## anticotunnite Li2O
PBEsol+D3 results
calculated direct band gap: 5.695 eV

## In4CsI5 [I4/m]
HISS+SOC results
calculated direct band gap: 2.537 eV

## AuRbCs3I2Cl [Pm]
HSE06 results
calculated direct band gap: 4.080 eV

## AlInN2 [P3m1], -0.75% [0001] uniaxial strain
HSE06 results
calculated direct band gap: 1.802 eV
experiment: Al0.5In0.5N (alloy, wurtzite, P63mc): optical gap = 2.56 eV (film, sputtered on sapphire, degenerate n-type 10^20-10^21 cm-3, Burstein-Moss shifted)

## AlGaPAs [R3m], [0001] axis strained by -3%, remaining dimensions unchanged
PBEsol results
calculated direct band gap: 1.009 eV

## AlInHgTe4 [I-4]
HSE06 results
calculated direct band gap: 1.519 eV

## PdRbO6Br [P312]
DD-RSH-CAM results
calculated direct band gap: 4.887 eV

## AlGa3P4 [R3m], -2.4% [0001] uniaxial strain
HSE06 results
calculated direct band gap: 2.300 eV

## TlAgTe [P4/nmm]
M06-SX results
calculated direct band gap: 1.610 eV

## Al2GaScN4 [Pm], -0.5% (100) biaxial strain
LDA results
calculated direct band gap: 3.207 eV

## Mg4SnSiO8 [I-4]
PBEsol+D3(BJ) results
calculated direct band gap: 2.882 eV

## HfSn2C3 [P3m1]
HSE06 results
calculated direct band gap: 2.286 eV
orientationally averaged effective hole mass (harmonic average): 0.474 m_0

## LaKS2 [R-3m], +1.5% [1-100] uniaxial strain
DD-RSH-CAM+SOC results
calculated direct band gap: 4.505 eV

## TaIrSi [F-43m], -2.25% biaxial strain in the (001) plane
evGW0@r2SCAN results
calculated direct band gap: 1.893 eV

## BaLi2P2 [I4/mmm]
PBEsol results
remark: doubtful: the gap is so narrow that the bands may be crossed or inverted
calculated direct band gap: 0.168 eV

## BaSeBr [Immm], -3% [010] uniaxial strain
B3PW91 results
calculated direct band gap: 3.157 eV

## RbCs3Fr2H6 [Cm]
HSE06 results
calculated direct band gap: 3.132 eV

## MgSO4 [I-4]
HSE06 results
calculated direct band gap: 7.439 eV

## Al3NAs2 [I-4m2], +4.5% (001) biaxial strain
revM11 results
calculated direct band gap: 6.239 eV

## hexagonal WSi2, +2% (10-10) biaxial strain, out-of-plane dimension fixed
B3PW91 results
calculated direct band gap: 1.454 eV

## Cd2Mg2SeTe3 [Fmm2]
CAM-B3LYP results
calculated direct band gap: 4.691 eV

## Rb2BrI [R-3m]
RS-DDH results
calculated direct band gap: 6.244 eV

## B3N2As [I-4m2], +2.25% uniaxial strain along [110]
HSE06 results
calculated direct band gap: 1.968 eV

## ZrHfS4 [C2/c]
SOGGA results
calculated direct band gap: 1.046 eV